DFT results

formula, symmetry, functional, remark, "energy of mixing ΔE_mix (reference states: NaI and CsI, both in space group Fm-3m) [meV atom⁻¹]"
ordered Cs0.25Na0.75I, "Pm-3m, No. 221", MS2, doubtful: it includes the strain energy of another functional's geometry, 127.5
ordered Cs0.5Na0.5I, "P4/mmm, No. 123", LDA, doubtful: the cell and its end members may not have kept one structure, 124.5